Computed values

Task: estimate the r²SCAN+rVV10 result for Mo(CO)₆ on Si(100)(2×1) with a single OH and a single H on each dimer, the OH groups aligned on one side of the row (not dissociated, surface concentration 0.85E14 cm-2).
Answer: minimum nonbonded O(ads)···Si(surf) distance 3.13 Å

Q: What does r²SCAN+rVV10//rev-vdW-DF2 give for PF adsorbed on Si-terminated NiSi2(111) (remark: the same calculation in rev-vdW-DF2 missed its lab check)?
A: The formation energy relative to HF(g), PH₃(g) and H₂(g) is -0.52 eV.

Q: What does rev-vdW-DF2 give for the reaction TiI4* + Si* → TiI3* + SiI* on Si-terminated C54-TiSi2(111) (remark: this method puts whole depositions too far uphill; the surface itself rearranges)?
A: The reaction energy with each species adsorbed separately is -0.50 eV.

Task: estimate the PBEsol result for V₃GeN in Cmcm (geometry optimized at the r²SCAN level, axis convention a < c < b) (remark: a lower, magnetic state may exist).
Answer: ρ₀λ product along a (constant mean free path approximation) 11.3 ×10⁻¹⁶ Ω m², ρλ along the b axis at constant λ 13.9 ×10⁻¹⁶ Ω m², product of bulk resistivity and electron mean free path for current along c, with constant mean free path 10.0 ×10⁻¹⁶ Ω m² and ratio λ/⟨σ⟩ of mean free path to direction-averaged conductivity (constant λ) 11.5 ×10⁻¹⁶ Ω m²

Q: What does PBE0-D3(BJ)//ωB97X-D3(BJ) give for the gas-phase dissociative ionization e⁻ + Hdmamp → dmamp + H⁺ + 2 e⁻ (parent molecule: 1-dimethylamino-2-methyl-2-propanol, dmamp: 1-dimethylamino-2-methyl-2-propoxyl radical)?
A: The reaction threshold energy from thermochemistry at 0 K is 17.85 eV.

Task: estimate the PBEsol result for a large two-dimensional adatom island on the (0001) face of Ru in P6₃/mmc (unreconstructed, Wulff shape at 0 K from the close-packed steps (A and B in turn) and the open step along [1-100]) (remark: the same calculation in r2SCAN+rVV10 missed its lab check; not converged with the slab's thickness or the k-mesh).
Answer: maximum-to-minimum width ratio of the island 1.14, share of the island's perimeter (taken by the close-packed steps (A and B in turn)) 96 % and fraction of the island perimeter made up of open steps along [11̄00] 4 %

Task: estimate the RPBE//rev-vdW-DF2 result for the reaction Sc(Cp)* → Sc* + (Cp)* on Sc/Si-terminated ScSi(010) (axes c < a < b) (remark: the program warned about an electronic state; DFT didn't follow the whole path).
Answer: intrinsic activation energy of the surface step, from the adsorbed reactant 1.36 eV

Task: estimate the transition-state theory on rev-vdW-DF2//r²SCAN+rVV10 (no better than guessing on published processes) result for the initial uptake of bis(ethylcyclopentadienyl)ruthenium after the inhibitor acetylacetone (enol) (100 Pa; a layer with a one-molecule gap in each cell wherever it stays) on clean Ru(0001) vs. a-Si₃N₄ bearing 4.3 NH₂/nm² and 4.3 NH/nm² (under 10 Pa of precursor) (remark: this method missed its lab check on sticking probabilities; first steps on ideal surfaces, not a film's selectivity; one patch of a glass that a learned potential made; the slab has a lower form; this approach missed its lab check on selectivity; uptake on Ru(0001) may be too high; uptake on Si3N4 is rough).
Answer: log10(R_Ru(0001)/R_Si₃N₄) for uptake at 150 °C 23.0, log10(R_Ru(0001)/R_Si₃N₄) for uptake at 250 °C 18.6 and log10(R_Ru(0001)/R_Si₃N₄) for uptake at 350 °C 15.6

Task: estimate the ωB97M-V//ωB97X-D3(BJ) result for gaseous BH3(NMe3) (name: trihydrido(trimethylamine)boron).
Answer: H 1s character of the orbital vacated on vertical ionization 54 %, B 2p character of the orbital vacated on vertical ionization 39 %, hole-orbital weight outside the occupied free-atom shells (vertical ionization) 5 % and rms radius of the orbital vacated by ionization without geometry relaxation 1.5 Å

Task: estimate the ωB97M-V/SMD//B3LYP-D4 result for the second intermediate in the aqueous cleavage of the B-N bond of B(OH)2-NHSiH3 (a cluster model of SiBN) by HF (3 further explicit waters, etchant at 1 mol/L, associative path; at this point: adduct).
Answer: Wiberg index of the scissile B–N bond to the leaving group 0.61, intrinsic atomic orbital (IAO) charge on the B center 0.94 e, IAO charge on the leaving N -0.86 e and Wiberg index of the B–F bond just formed 0.71

Q: What does PBEsol on r²SCAN geometries give for Ru diffusion via vacancies in molybdenum phosphide (MoP) in P6̄m2 (substitutional on the P site, paired with V_P) (remark: not checked against measurements; an upper bound; a lower path may be missing; activation energies built on it missed their lab check)?
A: The in-plane migration barrier, (001) plane is 2.05 eV, the upper bound on the 3D migration barrier is 3.47 eV and the highest saddle-point energy for solute jumps, relative to the most stable solute–vacancy pair is 1.46 eV.

Task: estimate the ωB97M-V//r²SCAN+rVV10 result for the reaction YH3* → Y vacancy + YH3(g) at a top Y atom (originally bonded to 8 F) on (010) YF₃ (A = 1.66 nm² per surface cell) (remark: not checked against measurements).
Answer: energy change on desorption of the etch product 6.64 eV

Task: estimate the a collision-limit estimate on PBE0-D3(BJ) result for the gas-phase reaction Ru(CO)4(PEt3) → Ru(CO)3(PEt3) + CO (remark: not checked against measurements).
Answer: maximum possible log10 k∞ at 200 °C, k∞ in s⁻¹ 1.3, maximum possible log10 k∞ at 300 °C, k∞ in s⁻¹ 4.3 and maximum possible log10 k∞ at 400 °C, k∞ in s⁻¹ 6.3

Q: What does HSE06 on r²SCAN geometries give for an In atom (bonded to 6 O at 2.09 to 2.44 Å) in a-InGaZnO (In:Ga:Zn = 4:1:1) (pristine structure from quench run 2) (remark: such values missed their lab check, which had only other elements; a learned potential made the glass)?
A: The C_Q(¹¹⁵In) is 224 MHz.

Q: What does RPBE//rev-vdW-DF2 give for the reaction Ir(EtCp)(chd)* → Ir(cyclo[C(CHCH3)CHCHCHCH])(chd)* + H* on Ir(111) precovered with 7.4 O per nm² (1.61 nm² cell, chd: 1,3-cyclohexadiene) (remark: the barrier may be too high, as the path starts above the reactants' lowest state; it binds differently on the clean surface)?
A: The difference in gas-referenced transition-state energy between the covered and clean surfaces (covered − clean) is 0.54 eV.

Task: estimate the PBEsol on HSE06 geometries result for W(Hf) in m-HfO₂ (charge +1, spin 1/2, about C1 symmetry, nucleus: Hf with 7 O at 2.04 to 2.23 Å, 3.42 Å from the atom with the most spin).
Answer: N↑ − N↓ in the atom's Voronoi cell 0.009 electrons

Q: What does r²SCAN+rVV10 give for Sr-site co-doped Ruddlesden-Popper Sr₂TiO₄ (1 La + 1 Na per 4-formula-unit cell) (most stable ordering identified (Cm), optimized at zero stress) (remark: not checked against measurements)?
A: The mean lanthanum–ligand distance is 2.589 Å, the minimum La bond distance d_min is 2.363 Å, the ECoN(La) is 8.2, the Δr_max(La) from the ideal site is 0.06 Å, the mean sodium–ligand distance is 2.667 Å and the minimum Na bond distance d_min is 2.448 Å.

Q: What does r2SCAN give for Zn(La) in hexagonal La₂O₃ in P3̄m1 (spin magnetic moments of 1 and 0 μB in charge states -2 and -3, respectively) (remark: one charge is never the lowest (negative U); such values missed their lab check)?
A: The Franck–Condon relaxation energy in charge state -2 after a vertical transition from charge state -3 is 1.44 eV, the Huang–Rhys factor S for relaxation in charge state -2 from the geometry of charge state -3 is 51, the effective vibrational energy ħΩ of the charge -2 state along the -2/-3 configuration coordinate is 25 meV, the Franck–Condon relaxation energy in charge state -3 after a vertical transition from charge state -2 is 1.09 eV, the Huang–Rhys factor S for relaxation in charge state -3 from the geometry of charge state -2 is 47 and the effective vibrational energy ħΩ of the charge -3 state along the -2/-3 configuration coordinate is 19 meV.

Q: What does RPBE//rev-vdW-DF2 give for the reaction CHOH* → CH* + OH* on Si-terminated CoSi2(111) (remark: not checked against measurements)?
A: The reaction energy with each species adsorbed separately is -0.24 eV.

Q: What does r2SCAN give for Cl substituting for Sc at the coincidence interface of Al3Sc(111) with N-terminated TiN(111) (one solute atom per 0.87 nm², matched at 1:4 surface cells, rotated by 0°, TiN strained by -3.4% and -3.4%) (remark: this method missed its lab check; an idealized interface, with no sites tried inside the TiN; the conductor would break within itself first)?
A: The Rice-Wang change in work of separation per solute atom, solute on the Al₃Sc fracture surface (negative if embrittling) is -2.02 eV and the areal change in work of separation caused by the solute (negative if embrittling), solute on the Al₃Sc fracture surface is -0.37 J/m².

Q: What does r²SCAN on r²SCAN+rVV10 geometries give for a freestanding Hf₀.₅Zr₀.₅O₂ membrane with (011) faces and 10 cation layers, derived from the monoclinic P21/c polymorph (Hf and Zr alternating from plane to plane, clean and uncapped) (remark: not checked against measurements)?
A: The E_surf (mean of both faces) is 1.67 J/m², the total energy relative to the bulk m-phase (P21/c) is 391.1 meV per cation and the absolute value of the vacuum-level discontinuity across the film is 0.02 eV.

Q: What does transition-state theory with Eckart tunneling on CCSD(T)//ωB97X-D3(BJ) give for the gas-phase reaction MoOF4 + cyclo[NHSiH2NHSiH2] → Mo(cyclo[NSiH2NHSiH2])(OH)F4 (second reactant: a molecular model of a silazane ring of two Si; surface modeled: silicon nitride) (remark: not checked against measurements; a structure keeps a stray imaginary mode; its basis overbinds saddles with such heavy atoms, so the barrier is probably too low)?
A: The common logarithm of the high-pressure limiting rate coefficient in cm³ molecule⁻¹ s⁻¹ at 100 °C is -34.1, the common logarithm of the high-pressure limiting rate coefficient in cm³ molecule⁻¹ s⁻¹ at 200 °C is -30.2, the common logarithm of the high-pressure limiting rate coefficient in cm³ molecule⁻¹ s⁻¹ at 300 °C is -27.5 and the common logarithm of the high-pressure limiting rate coefficient in cm³ molecule⁻¹ s⁻¹ at 400 °C is -25.6.

Task: estimate the r²SCAN+rVV10 result for a (110) superlattice of perovskite SrTiO3 and BaZrO3 (1 and 1 cation planes in turn, stress-free, space group Fmm2, pseudocubic axes a ≤ b) (remark: this method missed its lab check; the cell is polar, so this may be a frozen ferroelectric's response; omits the quantum motion that keeps real SrTiO3 non-polar).
Answer: frequency of the soft mode polarized along a 147 cm⁻¹, polar soft-mode frequency ωSM along b 147 cm⁻¹, frequency of the c-polarised soft phonon 69 cm⁻¹, relative weight of the soft mode in the phonon part of the permittivity (E ∥ a) 0.12, relative contribution of the soft mode to the lattice dielectric constant along b 0.12 and proportion of the ionic dielectric response along c arising from the soft phonon 0.13

Task: estimate the rev-vdW-DF2 result for the sulfur adatom defect on an unsupported 2H-MoS₂ monolayer with 4% in-plane biaxial tensile strain (remark: not checked against measurements).
Answer: binding energy of the free neutral atom to the sheet (positive if bound) 2.18 eV